Computed values

Q: What does rev-vdW-DF2 give for Al(N(CH3)2)I2 adsorbed on Al/Cu-terminated η2-CuAl(001) (axes b < c < a) (remark: this method missed its lab check)?
A: The adsorption energy, with more negative values meaning stronger binding is -2.80 eV and the E$_{f}$ [Al(s)/CH$_{4}$(g)/NH$_{3}$(g)/HI(g)/H$_{2}$(g) references] is -3.13 eV.

Q: What does r2SCAN+rVV10//rev-vdW-DF2 give for the elementary step CH$_{3}$OH* → CH$_{3}$* + OH* over Mo(321) in the presence of 2.7 preadsorbed CH$_{2}$CHCH$_{2}$ species per nm² (1.11 nm² cell) (remark: not checked against measurements)?
A: The energy of reaction with all species adsorbed separately is -2.18 eV.

Task: estimate the harmonic transition-state theory on optB88-vdW//rev-vdW-DF2 result for the reaction Rh(cod)(Cp)* → Rh(cyclo[CCHCHCHCH])(cod)* + H* on Rh(211) precovered with 7.9 NH per nm² (1.78 nm² cell, cod: 1,5-cyclooctadiene) (remark: the same calculation in rev-vdW-DF2 missed its lab check on clean surfaces' barriers; may be too fast, as any rise to the separated fragments isn't counted).
Answer: log10 of the forward rate constant in s⁻¹ at 200 °C 3.1, log10 of the forward rate constant in s⁻¹ at 300 °C 4.7, log10 of the forward rate constant in s⁻¹ at 400 °C 5.9 and log10 of the reactive sticking probability at 300 °C, assuming no blocking by the layer -2.8

Q: What does HSE06 (relaxed in HSE06) give for oxygen interstitial defect in amorphous In-Ga-Zn oxide of metal composition In:Ga:Zn = 4:2:3 (mean over sites) (remark: a learned potential made the glass; not checked against measurements; it may sooner change its charge at some sites; a lower hop is often missed; the sites that gave a value needn't be typical)?
A: The lowest single-hop barrier (charge -2, the spare oxide ion moves on) is 0.64 eV.

Q: What does DD-RSH-CAM give for an interstitial C atom ($\mathrm{C_{i}}$) in ordered AlSb$_{0.125}$As$_{0.875}$ (space group F-43m, #216) (an ordered alloy) (remark: a lower state may be missing; this method missed its lab check)?
A: The ε(+1/0) − E$_{v}$ is 0.39 eV and the E$_{c}$ − ε(+1/0) is 1.39 eV.

Task: estimate the DD-PBE0 on HSE06 geometries result for an interstitial Ir atom ($\mathrm{Ir_{i}}$) in low quartz (SiO$_{2}$) (charge +2, spin 1/2, about C1 symmetry, nucleus: Si with 4 O at 1.58 to 1.68 Å, 2.94 Å from the atom with the most spin) (remark: the isotropic part lacks core polarization).
Answer: isotropic HFCC of ²⁹Si 2.93 MHz and b(²⁹Si) (A∥ = a + 2b) 0.42 MHz

Q: What does r2SCAN give for a Ga atom (bonded to 4 O at 1.83 to 1.93 Å) (the lower in coupling of 2 such) in amorphous In-Ga-Zn oxide (In:Ga:Zn = 2:3:1) (defect-free, quenched sample 4) (remark: such values missed their lab check; a learned potential made the glass; the sign means little, as η is near 1)?
A: The ⁷¹Ga quadrupolar coupling constant C_Q is 14.8 MHz and the η$_{Q}$ is 0.99.

Q: What does PBEsol on r2SCAN geometries give for interstitially incorporated Zr in amorphous Cu$_{50}$Zr$_{50}$ (relaxed from the largest voids, mean over sites) (remark: not checked against measurements; a learned potential made the glass)?
A: The heat of solution relative to bulk Zr is 0.64 eV and the solution energy at the saddle point of the lowest-barrier hop, relative to bulk Zr is 1.87 eV.

Task: estimate the HSE06 ΔSCF on r2SCAN+rVV10 geometries result for an N atom (bonded to 2 C and Zr, and to Ga of the surface) of intact adsorbed ZrCp(NMe2)3 on pristine GaAs (110) facet (coverage 0.74 per nm²) (remark: its lab check passed, but had no case like this).
Answer: N 1s core ionization energy (relative to the vacuum level of the surface with no adsorbate, calibrated using one experimental peak) 403.26 eV

Task: estimate the r2SCAN on r2SCAN+rVV10 geometries result for one Xe atom in hydrogenated a-Si containing 10 atomic percent hydrogen (represented by H$_{12}$Si$_{108}$) (at one cell's lowest site, centred 2.13 Å from the nearest atom of the undisturbed glass, closest contact Xe to H 2.62 Å) (remark: not checked against measurements; a learned potential made the glass).
Answer: incorporation energy E$_{inc}$ (free-gas reference, negative means bound) 1.01 eV

Q: What does PW6B95-D3(BJ)//ωB97X-D3(BJ) give for the gas-phase ligand exchange InF3 + SnCl4 → InClF2 + SnCl3F (remark: not checked against measurements)?
A: The heat of reaction ΔH at 298 K is -30.2 kJ mol⁻¹.

Q: What does rev-vdW-DF2//r2SCAN+rVV10 give for the reaction Ga(CH3)2* + H* → GaCH3* + CH4(g) (elimination from an adsorbed fragment; the group's CH3 leaves with the other site's H) at the two atoms of one dimer (Ge-Ga(CH3)2 and Ge-H) on 2×1-reconstructed Si(001) with all other surface sites terminated by H (2.36 nm² cell) (remark: not checked against measurements)?
A: The activation energy is 1.63 eV and the transition-state energy relative to the adsorbed products is 1.26 eV.

Q: What does PBEsol on r2SCAN geometries give for an interstitial Co atom in normal-density a-SiO$_{2}$ generated by bond switching (charge 0, mean over cells) (remark: not checked against measurements; the glass is a bond-switching model; an electronic state is unsure)?
A: The diffusion barrier for 10 Å of travel starting at the global-minimum site is 1.89 eV.

Q: What does optB86b-vdW on r2SCAN geometries give for vacancy-assisted Cd migration in RuTi (space group Pm-3m, #221) (on Ti's site, paired with a vacancy of Ti, rich limits set by the pure elements or spontaneous vacancies, ignoring other compounds) (remark: the same calculation in r2SCAN missed its lab check; may not be converged with the cell's size; an upper bound; diffusion in real samples may be far faster)?
A: The E$_{a}$ for diffusion, equilibrium c$_{v}$, Ru-rich is 4.76 eV and the E$_{a}$ for diffusion, equilibrium c$_{v}$, Ti-rich is 6.28 eV.

Q: What does transition-state theory with Eckart tunneling on ωB97M-V//ωB97X-D3(BJ) give for the gas-phase ligand exchange ReCl5 + SiH(CH3)3 → ReHCl4 + SiCl(CH3)3 (remark: not checked against measurements; strong spin-orbit coupling is left out)?
A: The log10 of the reaction efficiency k/k$_{coll}$ at 100 °C in the high-pressure limit is -6.4, the log10 of the reaction efficiency k/k$_{coll}$ at 200 °C in the high-pressure limit is -6.2, the log10 of the reaction efficiency k/k$_{coll}$ at 300 °C in the high-pressure limit is -6.1 and the log10 of the reaction efficiency k/k$_{coll}$ at 400 °C in the high-pressure limit is -6.0.

Task: estimate the HISS result for an Ag dopant on an In site ($\mathrm{Ag_{In}}$) in c-In$_{2}$O$_{3}$ (on the In site with 6 O neighbours at a mean 2.19 Å, net spin 1 μB at charge +1 and 0 μB at charge 0, in a metastable form at charge +1) (remark: such values missed their lab check).
Answer: emission FWHM at 0 K for electron capture in charge state +1 0.48 eV

Q: What does RPBE give for 5-atom Pd cluster on the Pt(111) surface (unreacted with the surface) (remark: the same calculation in r2SCAN+rVV10 missed its lab check)?
A: The energy of the heaped or upright form relative to the flat-lying form is 0.66 eV.

Task: estimate the r2SCAN result for helium trapped by the silicon vacancy in RhSi (space group Pnma, #62) (He next to 4 Rh).
Answer: Bader charge on He -0.07 e and He Bader volume 5.3 Å³

Q: What does optB88-vdW//rev-vdW-DF2 give for the reaction Ru(cymene)(chd)* → Ru(cyclo[C(CH(CH2)(CH3))CHCHC(CH3)CHCH])(chd)* + H* on Ru(10-15) (chd: 1,3-cyclohexadiene, cymene: p-cymene) (remark: the same calculation in rev-vdW-DF2 missed its lab check; an adsorbate's ring lies on the surface, and has nearly left its metal)?
A: The E$_{a}$ from the adsorbed reactant is 0.80 eV.

Q: What does PBEsol give for the band of the symmetric C-H stretch of CH3 bonded to Al (2 modes per cell) at the reacting site after the step O-SiMe3* + AlMe3 → O-AlMe2* + SiMe4 (earlier: SiMe3(NMe2) binds at O-H and loses NMe2 as HNMe2) on hydroxylated α-Al2O3(0001), with 15.3 bridging OH per nm² (1.4 nm² cell) (remark: the product may have lower forms)?
A: The average bond length for the stretching mode is 1.107 angstrom.

Task: estimate the DD-r2SCAN result for the Sb-Bi pair ($\mathrm{Sb_{Si}}$–$\mathrm{Bi_{Si}}$) in Si (net spin 1 μB at charge +1 and 0 μB at charge 0) (remark: it has rearranged away from the named sites; the pair isn't bound at some charges).
Answer: ΔQ (+1/0) 10.30 amu^½ Å and largest atomic displacement between the +1 and 0 charge states 0.73 angstrom

Task: estimate the r2SCAN result for an O atom (bonded to 1 In and 3 Ga; 2.95 Å from the defect) at an O vacancy (charge 0; the missing O was bonded to 2 In and 2 Ga; nearest metals Ga at 1.6 Å, In at 2.1 Å, Ga at 2.2 Å, In at 2.4 Å and Ga at 3.4 Å) in amorphous In-Ga mixed oxide with a molar In-to-Ga ratio of 2:1 (remark: such values missed their lab check; a learned potential made the glass; the structure isn't a minimum in HSE06).
Answer: ¹⁷O quadrupole coupling constant (C_Q) 4.52 MHz and η$_{Q}$ 0.38

Q: What does PBEsol on HSE06 geometries give for the Si-B pair ($\mathrm{Si_{N}}$–$\mathrm{B_{Si}}$) in β-Si$_{3}$N$_{4}$ (charge +1, spin 1/2, on the N site with 3 Si at a mean 1.73 Å, about C1 symmetry, nucleus: Si with 4 N at 1.71 to 1.86 Å, 2.83 Å from the atom with the most spin)?
A: The Voronoi atomic spin population ρ is 0.010 electrons.

Q: What does HISS give for a near-interface V_Ga for SiO$_{2}$ on polar-face GaN (3.9 Å into the GaN from interface 2, the N face, (000-1), of GaN against SiO2, at a site bonded to 4 N, Fermi level at the VBM of GaN, against α-Ga) (remark: one site in one model; not converged with the cell's size; an unsure charge correction; a hybrid's energy for a metal is a doubtful reference; not checked against measurements)?
A: The defect formation energy in charge state -3 is 14.23 eV.

Task: estimate the r2SCAN + T-matrix and Boltzmann transport result for Al on C's site in 4H-SiC (space group P63mc) (4H polytype, hexagonal (h) C site, charge +3, 2 unpaired electrons, Al relaxed off the site, like an interstitial beside a vacancy, no free-carrier scattering, 1e20 defects/cm³) (remark: this method missed its lab check on dopants that give free carriers; the defect's scattering is probably a little low; leaves out scattering by the defect's spin or reorientation).
Answer: avg. phonon-defect scattering rate (ΔIFC only, f = 2 THz) 1.2 ns⁻¹, avg. phonon-defect scattering rate (ΔIFC only, f = 3 THz) 8.2 ns⁻¹, avg. phonon-defect scattering rate (ΔIFC only, f = 4 THz) 49 ns⁻¹, avg. phonon-defect scattering rate (ΔIFC only, f = 6 THz) 360 ns⁻¹, avg. phonon-defect scattering rate (ΔIFC only, f = 8 THz) 180 ns⁻¹ and avg. phonon-defect scattering rate (ΔIFC only, f = 12 THz) 180 ns⁻¹

Q: What does r2SCAN on HSE06 geometries give for a C dopant on an O site ($\mathrm{C_{O}}$) in hexagonal La$_{2}$O$_{3}$ (charge 0, spin 1, on the O site with 6 La at a mean 2.73 Å, about C2h symmetry) (remark: such values missed their lab check; not corrected for spin contamination; values under 150 MHz may be the supercell's)?
A: The ZFS parameter D (spin-spin only) is 19088 MHz and the magnitude of the transverse zero-field splitting from dipolar spin-spin coupling alone is 63 MHz.

Q: What does rev-vdW-DF2 give for gaseous Bi(C5H9O)3 (C5H9O has SMILES CC(C)=CC[O-]) (from the crystal with space group P21/c, 4 formula units per primitive cell) (remark: the crystal's bond lengths may be wrong, to judge by measurements)?
A: The dipole moment μ is 4.12 D and the ⟨Bi–O⟩ is 2.108 angstrom.

Task: estimate the LAK on r2SCAN geometries result for GaAlAs$_{2}$ (P-4m2) with a substitutional Zn concentration of 3.4×10²⁰/cm³ (3.12% of Al lattice sites) (ordered alloy, periodic array of neutral dopants, at the undoped r2SCAN lattice, no spin-orbit coupling) (remark: the same calculation in HSE06 missed its lab check).
Answer: m*$_{opt}$ along c (rigid-band model of the undoped host at the same hole density) 0.482 m_e and rigid-band basal-plane (⊥ c) hole optical mass of the dopant-free host at the same carrier concentration 0.484 m_e

Task: estimate the r2SCAN+rVV10 with HSE06 band edges result for an interstitial W atom ($\mathrm{W_{i}}$) in galena (PbS) (remark: a lower state may be missing; spin-orbit coupling matters here, and is left out; less sure for a partly filled d or f shell; a charge may not be stable; this method missed its lab check).
Answer: ε(+5/+4) − E$_{v}$ 0.13 eV and E$_{c}$ − ε(+5/+4) 0.68 eV

Q: What does HSE06 give for V_O defect in the interface region of a-La$_{2}$O$_{3}$ on a-SiO$_{2}$ (2.4 Å into the amorphous La2O3 from interface 1, at a site bonded to 3 La) (remark: one site in one model)?
A: The net spin moment, q = +2 is 0.00 Bohr magnetons and the d$_{min}$(La–La) across the vacancy, q = +2 is 4.44 angstrom.

Task: estimate the DD-r2SCAN + one-dimensional multiphonon theory with HSE06 coupling result for the In-Ga pair ($\mathrm{In_{Ge}}$–$\mathrm{Ga_{Ge}}$) in Ge (net spin 1 μB at charge -1 and 0 μB at charge -2) (remark: the pair isn't bound at some charges; from an extrapolated curve; other routes probably dominate; such values missed their lab check badly, and real capture can be far faster).
Answer: hole-capture cross section of the -2 charge state at room temperature, direct multiphonon process 4.3e-15 cm²

Q: What does HSE06 give for the N-Mg pair ($\mathrm{N_{O}}$–$\mathrm{Mg_{Hf}}$) in o-HfO$_{2}$ (space group Pca2$_{1}$, #29) (charge +2, spin 1/2, on the O site with 3 Hf at a mean 2.10 Å, about C1 symmetry, nucleus: Mg with 6 O at 1.93 to 2.36 Å and 1 N at 2.29 Å, part of the defect, 2.29 Å from the atom with the most spin) (remark: the electron may be partly the host's own)?
A: The ²⁵Mg quadrupolar coupling constant C$_{Q}$ is 12.8 MHz, the quadrupolar asymmetry parameter η$_{Q}$ is 0.79, the Voronoi atomic spin population ρ is 0.004 electrons, the PAW-sphere s spin population of the atom is -0.001 electrons, the p-orbital spin population in the atom's PAW sphere is -0.001 electrons and the d-orbital spin population in the atom's PAW sphere is 0.001 electrons.